Calculated properties

Q: What does HSE06+D3 give for monoclinic Hf2ZrSSe5 in Cm, No. 8?
A: The mean distance from Zr to its 6 nearest neighbours is 2.660 Å and the mean distance from Hf to its 6 nearest neighbours is 2.639 Å.

Q: What does r2SCAN+D3(BJ) give for monoclinic TiZr2S2Se4 in C2/m, No. 12?
A: The mean distance from Zr to its 6 nearest neighbours is 2.615 Å.

Task: estimate the r2SCAN+D3(BJ) result for monoclinic HfZrTiS6 in Cm, No. 8.
Answer: mean distance from Zr to its 6 nearest neighbours 2.549 Å and mean distance from Ti to its 6 nearest neighbours 2.448 Å

Task: estimate the r²SCAN result for triclinic WTiZrSnS8 in P-1, No. 2.
Answer: mean distance from Zr to its 6 nearest neighbours 2.559 Å

Q: What does r2SCAN+rVV10 give for HfZrSnS6 in Cm?
A: The mean distance from Zr to its 6 nearest neighbours is 2.571 Å and the mean distance from Hf to its 6 nearest neighbours is 2.549 Å.

Task: estimate the r²SCAN result for orthorhombic Li2ZrGeN2O2 in Pmm2, No. 25.
Answer: mean distance from Zr to its 6 nearest neighbours 2.148 Å